DFT results

NbPt3Al2 (P4/mmm); r2SCAN; E_f: -0.91 eV/atom